First-principles data

We ran rSCAN on trigonal CN3Ru3Ti (space group P3m1, no. 156) (on the lattice of TiNb3CN3) and found that its D(E) averaged from about 0.2 eV below to about 0.2 eV above EF is 0.772 states/eV per atom.